[PBEsol on r2SCAN geometries] reconstructed β-Si3N4(0001) surface, free of adsorbates, one impact of a neutral 25 eV Ar atom, normal incidence, aimed 0.1 Å from the highest atom (N), path passing 0.10 Å from N at the top and 1.47 Å from Si 0.6 Å below the top, slab at 0 K, at peak force on the projectile (remark: not checked against measurements; one trajectory, not a mean): potential energy with respect to the substrate at rest and the projectile at infinite separation = 9.12 eV
[HSE] cubic Y2O3, vacancy–Ge complex (VO–GeY), charge -2, spin 1/2, on the Y site with 6 O at a mean 2.28 Å, about C1 symmetry, nucleus: Y with 5 O at 2.20 to 2.36 Å and 1 Ge at 2.94 Å, 2.94 Å from the atom with the most spin (remark: the isotropic part lacks core polarization): smallest-magnitude principal component of A(⁸⁹Y) = -42.8 MHz, ⁸⁹Y hyperfine A-tensor eigenvalue of second-largest magnitude = -43.1 MHz, ⁸⁹Y hyperfine A-tensor eigenvalue of largest magnitude = -53.4 MHz
[HSE06 on r2SCAN+rVV10 geometries] strontium and zirconium co-doped AlN, hexagonal BN-like polymorph with planarity enforced, 4.17% and 4.17% of cation sites respectively, zero stress, one Al44Sr2Zr2N48 special quasirandom structure (SQS) (remark: this method missed its lab check): theoretical electronic band gap (counting any defect levels) = 3.5 eV
[r2SCAN ΔSCF on r2SCAN+rVV10 geometries] clean Si-Co-Si trilayer-terminated CoSi2(111), I atom (in HfI3; bonded to Hf, and to Si of the surface; one of 2 alike) of reacted HfI4 (split into HfI3 (on Co and Si) and I (on Co and Si)), surface concentration Γ = 0.91 nm⁻² (remark: its lab check passed, but had no case like this; other products may be lower): BE(I 3d5/2) relative to the Fermi edge with single-line experimental calibration = 619.22 eV
[r²SCAN] amorphous Ga-Zn oxide (Ga:Zn = 2:1), O atom (bonded to 1 Ga and 2 Zn; 2.97 Å from the defect) at interstitial H (charge +1; as a hydroxyl; nearest metals Ga at 2.4 Å, Zn at 2.5 Å, Zn at 2.6 Å, Ga at 2.8 Å and Ga at 3.1 Å) (remark: not checked against measurements; a learned potential made the glass; without the cell's charged background, about 0.2 eV higher per unit of positive charge; with the core hole its sign may differ): initial-state O 1s binding energy relative to the average for oxygen in the defect-free film = -0.13 eV, initial-state O 1s core-level binding energy shift relative to the same atom in the defect-free structure = 0.29 eV
[ωB97M-V with measured sublimation enthalpies and rev-vdW-DF2's formation energy of the solid] reaction 3 MoF5(g) + 6 SiH3CH3(g) → Mo3Si(s) + 5 SiF3CH3(g) + 9 H2(g) + CH3(g) (remark: this method missed its lab check): reaction enthalpy at 298 K = -22.58 eV
[LDA] 8-formula-unit perovskite SrHfO3 cell containing 1 Zn in place of Hf and 1 vacant O site, most stable configuration found, fully relaxed, P1 symmetry, pseudocubic a ≤ b ≤ c, clamped single-domain values at 0 K (remark: not checked against measurements): relative permittivity εr in the a direction from the D–E chord between ±1 MV/cm = 26.4, induced polarization P_ind (1 MV/cm, E ∥ a, stiffer sense) = 2.25 μC/cm2, a-axis stored energy density U at 1 MV/cm for the stiffer polarity = 1.12 J/cm³, P_ind at 1 MV/cm along the more polarizable of +a and −a = 2.26 μC/cm2, ESD at 1 MV/cm along a (softer bias polarity) = 1.13 J/cm³
[HSE] N vacancy with added OH near the interface of Si3N4 on the polar faces of GaN, Si3N4/GaN interface #1 (Ga-polar, (0001)), 1.2 Å on the amorphous Si3N4 side (remark: one site in one model; the passivant doesn't stay bonded at the defect): net spin moment of the cell at charge +1 = 1 μB, Hirshfeld spin on the main spin-bearing atom, Ga, q = +1 = 0.33 μB
[r2SCAN+rVV10] bare TiN(100), reaction CoCp2 → Co(C5H5)* + C5H5* (dissociative adsorption), 1.16 nm² cell (remark: its electronic state is in doubt): zero-point energy correction to the activation energy from the adsorbed state = -0.04 eV, ZPE contribution to the saddle-point energy relative to the separated reactants = -0.06 eV, ZPE shift of the initial-state adsorption energy (before reaction) = -0.02 eV
[LAK with a full core hole on r2SCAN geometries] InGaZnO4 (amorphous, quench rate = 270 K/ps), O atom (neighbours Zn at 1.93 Å (which has 4 O), In at 2.06 Å (5 O), In at 2.13 Å (6 O)), quenched structure 6, no defects, broadening of 1 eV, energy axis shifted so the ZnO peak matches experiment (remark: not checked against measurements; a learned potential made the glass): oxygen K-edge photoabsorption cross section at peak 1 of 2 = 0.93 Mb, O K-edge absorption cross section at the 2nd of 2 peaks = 0.68 Mb
[transition-state theory on r2SCAN+rVV10] a-SiC:H (42 at.% H, Si40C44H60), reaction Si-H + HBr → Si-Br + H2 of one molecule with one Si-H bond, for one typical 1.48 Å Si–H bond, with the attacked Si bonded to 1 H, 1 C and 2 Si, and the leaving H to 1 Si (remark: not checked against measurements; the glass is a bond-switching model; other bonds change too; may be several orders of magnitude too high; the highest of 2 saddles; includes a lasting rearrangement of the glass; a higher saddle may lie on the way; no tunnelling or back reaction): reaction rate per bond at 25 °C in equilibrium with a gas reservoir at 1 bar (log10 of the value in s⁻¹) = -25.2
[GGA-PBEsol] clean Si(111)-2×2 with adatoms, band of the Si-H stretch of SiH bonded to three Si (one mode per cell) at the reacting site after the step SiH2Cl2(g) → SiHCl2* + H* (at an adatom and the nearest rest atom (bare Si and bare Si)), 1.5 nm² cell (remark: not checked against measurements; the product may have lower forms): surface-normal component of the infrared intensity per cell = 3.5 km/mol